First-principles data

MgHg(CO3)2 in R-3
functional: r²SCAN
mean atomic volume: 10.7 Å³/atom

trigonal AgGaO6Se2 in P-3m1, trigonal
functional: r²SCAN
mean atomic volume: 15.9 Å³/atom

Sc2Re3Al in P63/mmc
functional: PBEsol
PBEsol orientation-averaged coefficient of linear thermal expansion α at 300 K in the full quasiharmonic approximation: 6.6 ×10⁻⁶ K⁻¹
degree of compensation of positive thermal expansion by NTE modes at T = 300 K, calculated with PBEsol: 0.0 %
PBEsol-calculated average linear TEC mismatch with a 8 × 10⁻⁶ K⁻¹ target in the range 300–1000 K: 1.0 ×10⁻⁶ K⁻¹

trigonal AsGa3P2 in P3m1, trigonal
functional: r²SCAN
DOS effective mass of electrons mde: 0.849 m0
m*e along the lightest axis: 0.23 m0
maximum directional electron effective mass: 0.44 m0
splitting between the lowest and next conduction bands at the conduction band minimum: 0.64 eV
DOS effective mass md* for holes: 0.936 m0
mh* along the lightest direction: 0.309 m0

SrNH in R3m
functional: r2SCAN+rVV10
mean atomic volume: 13.7 Å³/atom

β-PtO2 in Pnnm
functional: r²SCAN
calculated lowest direct bandgap: 1.09 eV

orthorhombic Cl2HgLi2O in Cmc21, orthorhombic
functional: r2SCAN+rVV10
net magnetic moment μ: 0.00 μB per atom

rhombohedral BHO2 in R3, rhombohedral
functional: r²SCAN
ΔEf: -1.98 eV atom⁻¹
observed: BHO2 (phase not stated): formation enthalpy -794.25 kJ/mol (298.15 K)

tetragonal Al2GaV in I-4m2, tetragonal
functional: r²SCAN
ΔEf: -0.30 eV atom⁻¹

LaPtGe in I41md
functional: r2SCAN+rVV10
mass per unit volume: 9.88 g/cm³
energy relative to the most stable decomposition products: -65 meV per atom
cohesive energy (E_coh): 6.00 eV atom⁻¹
density of states at the Fermi energy: 0.56 per eV per atom

sillenite Bi12O20Pb
functional: DD-r2SCANH with spin-orbit coupling
calculated band gap: 3.40 eV

orthorhombic AuPRb in Cmce, orthorhombic
functional: PBEsol, on the structure from r2SCAN+rVV10, of the electrons alone, at long wavelengths
n (PBEsol): 2.789
birefringence Δn calculated with PBEsol: 0.824

monoclinic BaBi4GeI4 in P2/m, monoclinic
functional: r2SCAN+rVV10
mass per unit volume: 6.29 g/cm³
energy relative to the most stable decomposition products: 162 meV per atom
cohesive energy (E_coh): 2.83 eV atom⁻¹

ScFeCoSi2 in I-4m2
functional: r2SCAN, for the best-conducting or the mean polarisation
remark: above a zero of ε1 at 1.77 eV that is too damped to count
lowest plasmon energy for the electric field along the most conductive direction or averaged over directions: 18.99 eV

orthorhombic Ge2S7Sr7Te2 in Pmn21, orthorhombic
functional: r²SCAN
mean atomic volume: 27.6 Å³/atom

monoclinic O4SnTi in P2/c, monoclinic
functional: r²SCAN
ΔEf: -2.58 eV atom⁻¹

tetragonal P2S6Zr in P42/m, tetragonal
functional: HSE06+D3
mean atomic volume: 22.5 Å³/atom

tetragonal AsSiTa in P4/nmm, tetragonal
functional: r²SCAN
electrical resistivity due to phonon scattering at 300 K in the direction of highest conductivity, calculated with r²SCAN: 42.22 micro-ohm cm
r2SCAN electrical resistivity anisotropy ratio (max/min): 1.02
phonon-limited electrical resistivity at 77 K from the Ziman formula: 5.89 micro-ohm cm
temperature coefficient of the phonon-limited resistivity at 300 K in r2SCAN: 0.376 % per K
Drude relaxation time at 300 K (r2SCAN): 15.1 fs
Drude plasma frequency calculated with r2SCAN: 2.76 eV

NaSn2Bi2 in R-3m
functional: r2SCAN+rVV10
net magnetic moment μ: 0.00 μB per atom

hexagonal ReSc3Te2Y3 in P-62m, hexagonal
functional: r²SCAN
net magnetic moment μ: 0.00 μB per atom

monoclinic H2K2PbS3 in Cm, monoclinic
functional: r2SCAN+rVV10
mean atomic volume: 23.2 Å³/atom

ReO2F in Cmmm
functional: r2SCAN+rVV10
photon-energy span of the optically clear window above the lowest-lying plasmon mode: 0.79 eV
spectral width of the hyperbolic region: 2.05 eV
C*ab: 35
lightness index L*: 59
redness (a*): 8
b*: 34

hexagonal HPd3Y in P63/mmc, hexagonal
functional: phonons alone in PBEsol, at 300 K
electron mean free path at 300 K: 27.0 nm

hexagonal ordered Zn2Ga0.5Al0.5 in P63/mmc, hexagonal
functional: PBEsol
mean atomic volume: 15.2 Å³/atom

orthorhombic AsFO6Te2 in Pmn21, orthorhombic
functional: r2SCAN, of the electrons alone, at long wavelengths
birefringence: 0.135
refractive index: 1.962

LiPt2Zn in Fm-3m
functional: r2SCAN, from the optical spectrum
free-carrier plasma energy: 6.94 eV

rhombohedral GaGeTe in R-3m, rhombohedral
functional: HSE06
calculated band gap: 0.91 eV

ZrPt in Pm-3m
functional: r²SCAN
photon-energy span of the optically clear window above the lowest-lying plasmon mode: 0.00 eV
spectral width of the hyperbolic region: 0.00 eV
C*ab: 45
lightness index L*: 83
redness (a*): -5
b*: 45

hexagonal Au2F6Th in P-62m, hexagonal
functional: r²SCAN
net magnetic moment μ: 0.00 μB per atom

MgGa2Te4 in P-42m, temperature: 300, carriers: electrons, doping: 19
functional: strained cells' stresses (r2SCAN+rVV10)
P-wave modulus M as provided to AMSET: 58 GPa

NbRuAs in F-43m, temperature: 300
functional: r²SCAN
highest principal lattice thermal conductivity (LTC) at 300 K from an r2SCAN phonon BTE calculation: 38.41 W m-1 K-1
smallest eigenvalue of the κL tensor at 300 K (r2SCAN-BTE): 38.41 W m-1 K-1
κL anisotropy (max/min) at 300 K from the r²SCAN phonon BTE: 1.00
κL (avg., isotopically pure, 300 K, r2SCAN-BTE): 40.51 W m-1 K-1
r2SCAN BTE mode-averaged phonon linewidth normalized by frequency at 300 K: 0.2 %
off-diagonal fraction κOD/κL at 300 K (BTE, r2SCAN): 0.0 %

rhombohedral ordered Mg2.5Hg0.5In1.5Al0.5 in R3m, rhombohedral
functional: PBE
net magnetic moment μ: 0.00 μB per atom